Computed values

Compound & Space group & Case & Functional & Remark & Result \\
\hline
rhombohedral Zn4SSeTe2 & R3m & neutral S antisite on the Te site (site 1 of 2), 32-site supercell, all Δμ = 0 relative to the elemental phases & r2SCAN+SOC & doubtful: it includes the strain energy of another functional's geometry & defect formation energy -0.70 eV \\
monoclinic MnScLi2Se4 & P2/m & - & r2SCAN & - & density of states within about 0.4 eV of the Fermi level 0.225 states/eV per atom; spin polarisation near the Fermi level 93.00 %; largest spin moment on one atom 4.090 μB \\
orthorhombic PbGe2Si5 & Fmm2 & - & mBJ & - & calculated band gap 0.82 eV \\
FeIrGa & P-62m & (10-10) surface, 4.1 Å film & PBEsol & - & net moment 1.08 μB per atom \\
tetragonal Ir2CaSrSi2 & P4mm & neutral Ca antisite on the Sr site, 24-site supercell, all Δμ = 0 relative to the elemental phases & r2SCAN-L & doubtful: it includes the strain energy of another functional's geometry & defect formation energy -0.04 eV \\
orthorhombic VCa2O3 & Immm & neutral O-site vacancy (site 2 of 2), 36 atoms/cell & PBEsol & - & net spin moment of the cell 0.000 μB; largest spin moment on one atom 2.127 μB \\
hexagonal CuAu5(10-10) surface & P-62m & t_film = 4.2 Å & r2SCAN & - & mean distance to the nearest neighbour 2.760 Å; distance between the film's outermost nuclei 2.790 Å; shortest distance between two atoms 2.753 Å \\
SrBiSe2F & P4/nmm & sheet, 1 layer & r2SCAN+D3(BJ) & - & cleavage energy 0.58 J/m² \\
Ca6NiSb2 & P-62m & (10-10) surface, 7.1 Å film & LDA & - & density of states within about 0.2 eV of the Fermi level 0.595 states/eV per atom \\
monoclinic CrPS4 & C2/m & - & PBEsol+U+SOC & - & net moment 0.50 μB per atom \\
tetragonal HgCd2MgSe4 & I-42m & Zn substituting for Hg, 1-in-5 replacement & PBEsol & - & calculated widest gap near the Fermi level 0.702 eV; calculated gap between filled and empty levels 0.702 eV \\
Al8Ru & - & thin (100)-oriented layer, t_film ≈ 13 Å, surface ∥ parent {110}_cubic, outermost Al → Ga & HISS & - & calculated band gap 0.00 eV \\
cubic SnAg7 & Fm-3m & neutral Ag-site vacancy (next to 10 Ag and 2 Sn), Ag-rich case, periodic cell with 32 atoms & HSE06 & doubtful: it includes the strain energy of another functional's geometry & defect formation energy 0.70 eV \\
trigonal Sn2Ti4CP & P-3m1 & - & r2SCAN & - & lattice constant a 3.280 Å; lattice constant c 14.06 Å \\
hexagonal Hf2N2Se(11-20) surface & P63/mmc & t_film = 5.4 Å & PET-OMat-S (machine-learned potential) & - & surface energy 1.22 J/m² \\
tetragonal BiSn2In9 & P4/mmm & neutral native In interstitial, 24 atoms/cell & PBEsol & - & largest shift of a host atom 1.509 Å \\
Ti2In & P63/mmc & (11-20) surface, 4.7 Å film & HSE06 & - & density of states within about 0.2 eV of the Fermi level 1.149 states/eV per atom \\
tetragonal Al2Ga2SrBa & P4mm & - & rMS-RPBEl & - & density of states within about 0.4 eV of the Fermi level 0.309 states/eV per atom \\
monoclinic AlGa5P4As2(010) surface & Cm & t_film = 5.8 Å & LDA & - & electron affinity 5.23 eV \\
ScZnIn2 & Cmcm & - & PBEsol & - & volume 19.9 Å³ per atom \\
monoclinic Al3MoTi4 & Cm & Pb substituting for Al (next to 4 Al, 2 Mo and 6 Ti), 1-in-15 replacement & OFR2 & - & density of states within about 0.4 eV of the Fermi level 0.822 states/eV per atom \\
Ge5Si2C & Cmm2 & neutral Si vacancy, 32-atom cell, from the pure elements & r2SCAN & - & defect formation energy 1.95 eV \\
Pd3Se2 & Cmcm & - & PBEsol & - & volume 16.7 Å³ per atom \\
γ2-Al8Mn5 & R3m & Pd substituting for Mn (next to 6 Al and 6 Mn), 1-in-10 replacement & r2SCAN+rVV10 & - & density of states within about 0.4 eV of the Fermi level 0.481 states/eV per atom; spin polarisation near the Fermi level -28.37 %; net spin moment of the cell 26.29 μB; largest spin moment on one atom 3.572 μB \\